Formula  Space group  System  Method  Remark  Result
the gas-phase dissociation MgCl(OEt)⁺ → MgCl⁺ + OEt  -  -  ωB97M-V//ωB97X-D3(BJ)  not checked against measurements; a structure keeps a stray imaginary mode  reaction energy for dissociation at 0 K 2.40 eV
methylated a-SiO2 slab modeling SiOCH, bearing 2.8 Si-CH3 groups and 1.4 OH groups per nm²  -  reaction O-[C3H9Si]* + RuCp2 → O-Ru(C5H5)* + [C3H9Si]C5H5 (RuCp2 = bis(cyclopentadienyl)ruthenium) at a full inhibitor layer of (dimethylamino)trimethylsilane (bound by SiMe3(NMe2) + H* → SiC3H9* + C2H7N; 0.7 per nm²), 1.45 nm² periodic slab model  rev-vdW-DF2//r²SCAN+rVV10  not checked against measurements; a higher saddle may lie on the way; from a constrained structure, not a true saddle; one patch of a glass that a learned potential made; the slab may have a lower form  ΔE‡ relative to the separated reactants 2.97 eV; activation barrier from the adsorbed state 3.52 eV
reaction Ta(SH)3(g) + e⁻ → Ta(SH)2(g) + SH⁻(g)  -  -  CCSD(T)//ωB97X-D3(BJ)  not checked against measurements; a ground state's spin is unsure; the neutral has a lower form  thermochemical onset at 0 K 1.62 eV
NH3-covered Cu(111)  -  periodic surface cell of 0.9 square nanometres  r²SCAN+rVV10//rev-vdW-DF2  -  average E_ads at 1.1 adsorbates/nm², negative for exothermic adsorption -0.82 eV; average E_ads at 2.2 adsorbates/nm², negative for exothermic adsorption -0.73 eV; average E_ads at 3.3 adsorbates/nm², negative for exothermic adsorption -0.64 eV; average E_ads at 4.4 adsorbates/nm², negative for exothermic adsorption -0.58 eV; average E_ads at 6.7 adsorbates/nm², negative for exothermic adsorption -0.40 eV
bare Ru(0001)  -  reaction [C2H5O]* + Hf(NMe2)4 → NMe2* + [C2H5O]Hf(NMe2)3 (Hf(NMe2)4 = tetrakis(dimethylamido)hafnium) at a full inhibitor layer of ethanol (bound by EtOH → C2H5O* + ½ H2; 5.7 per nm²), 1.57 nm² cell  optB88-vdW//r²SCAN+rVV10  not checked against measurements; from a constrained structure, not a true saddle; the top may be a constrained point on the way into the layer  ΔE‡ relative to the separated reactants 1.02 eV
N,N'-dimethylacetamidinate detachment step Al(CH3CH(CH2)CH3)2(Me-amd)(ad) → Al(CH3CH(CH2)CH3)2(ad) + Me-amd(ad) on the Al/Sc-terminated (111) facet of Al3Sc  -  Me-amd: N,N'-dimethylacetamidinate  r²SCAN+rVV10//rev-vdW-DF2  the same calculation in rev-vdW-DF2 missed its lab check  forward barrier E_a,fwd, referenced to the adsorbed reactant 0.23 eV; transition-state energy referenced to the vapor-phase reactant -1.38 eV
S solute atom at the Σ9 (221) symmetric tilt grain boundary about the [1-10] axis in body-centred cubic Mo  -  A = 0.89 nm² per solute  RPBE  only its sign in r2SCAN was checked against measurements  free-surface minus interface segregation energy per solute atom (Rice-Wang, negative = embrittling), with the most stable site on either fracture surface -1.84 eV
β-silicon nitride  No. 176  boron-carbon pair (B_Si–C_Si), charge 0, spin 1/2, about C1 symmetry, nucleus: B with 4 N at 1.56 to 1.80 Å, part of the defect, 4.08 Å from the atom with the most spin  DD-PBE0 on HSE06 geometries  -  isotropic ¹¹B hyperfine coupling constant -0.03 MHz; ¹¹B anisotropic hyperfine constant b (A∥ = a + 2b) 0.30 MHz; e²qQ/h for ¹¹B 1.61 MHz; spin density integrated over the atom's Voronoi cell 0.000 electrons
amorphous InGaZnO4 (cooled at 270 K/ps)  -  -  DFT-r2SCAN  a learned potential made the glass  fraction of O atoms with coordination number 2 0 %; fraction of O atoms with coordination number 3 51 %; fraction of O atoms with coordination number 4 48 %; fraction of O atoms with coordination number 5 1 %
carbon at the asymmetric Σ75 (3 -4 0)/(2 -11 10) grain boundary with 52.2° misorientation in body-centered cubic tungsten  -  lowest-energy decoration found, 2.66 solute atoms per nm²  RPBE  not checked against measurements  average segregation energy per solute atom (reference: most stable site in bulk W, negative if bound) -2.42 eV
clean Si(001)-(2×1) under −1.5% biaxial strain  -  reaction Ge (second layer) + Si (top layer) → Ge (top layer) + Si (second layer) (direct exchange between the top two layers; the two bonded atoms swap places directly, with no adatom or vacancy to help), 2.29 nm² simulation cell  HSE06-D3(BJ)//r²SCAN+rVV10  not checked against measurements; a bare dimer is flat rather than buckled in some state; its electronic state is in doubt  E_a 1.58 eV; ΔE‡_rev 1.77 eV
MoOCl4 adsorbed on bare NiAl(110)  -  coverage 1.08 per nm², intact  r²SCAN+rVV10  this method missed its lab check; at best metastable, as a reacted form is lower in r2SCAN+rVV10  E_ad (negative values indicate attraction to the surface) -3.22 eV
the reaction SiH2Cl* → SiH2* + Cl* on Rh(211)  -  -  r²SCAN+rVV10//rev-vdW-DF2  the same calculation in rev-vdW-DF2 missed its lab check; a bond is so stretched that an adsorbate may be little more than its pieces; the slab's lower magnetic state isn't used  forward barrier E_a,fwd, referenced to the adsorbed reactant 0.04 eV
unsupported 8-cation-layer (101) slab cleaved from ferroelectric o-Hf0.5Zr0.5O2 (Pca21)  -  polarization along c, alternating Hf and Zr planes, 1 F⁻ adsorbed on the positive surface and as many O replaced by F on the negative surface per 37 Å² cell  r²SCAN+rVV10  not checked against measurements  mean cation Bader charge Q_B in cation layer 7 from the positively polarised surface 2.67 e; mean cation Bader charge Q_B in cation layer 8 from the positively polarised surface 2.63 e
hydroxylated monoclinic HfO2(-111), with 2.3 terminal OH and 2.3 bridging OH per nm²  -  C atom (in C10H24MoN3; bonded to 3 H and C; 3.7 Å above the adsorbate-free surface's top heavy atom; one of 3 alike) of the adsorbed product of the step O-H* + Mo(NtBu)2(NMe2)2 → O-Mo(NtBu)2(NMe2)* + HNMe2, coverage 0.76 per nm²  r²SCAN+rVV10  the product may have lower forms  bonded C–H distance 1.09 angstrom; C–C bond length 1.53 angstrom
isolated Ru adatom at the A step of stepped Co(0001) (square microfacet)  -  -  transition-state theory on RPBE  the same calculation in r2SCAN+rVV10 missed its lab check on barriers  ledge-diffusion hop rate per path along the step bottom at 25 °C 3.9e+06 s⁻¹; ledge-diffusion hop rate per path along the step bottom at 100 °C 5.9e+07 s⁻¹; ledge-diffusion hop rate per path along the step bottom at 250 °C 1.3e+09 s⁻¹; ledge-diffusion hop rate per path along the step bottom at 400 °C 7.2e+09 s⁻¹